Simulation summary

Pca2₁ ZrO2 with 9.38% Ni on cation sites, compensated by vacancies on 4.69% of O sites, stress-free, one quasi-random Zr29Ni3O61 cell, single domain, axis 1 the long one and 3 along the polarization as counted from fluorite by DFT (PBEsol) (remark: not checked against measurements) -> C44 49 GPa, C55 59 GPa, C66 70 GPa
Pca2₁ ZrO2 with 3.12% Sr on cation sites, compensated by vacancies on 1.56% of O sites, (001) film at +2% biaxial strain, one quasi-random Zr31SrO63 cell, single domain, axis 1 the long one and 3 along the polarization as counted from fluorite by DFT (r2SCAN) (remark: not checked against measurements) -> C44 75 GPa, C55 50 GPa, C66 84 GPa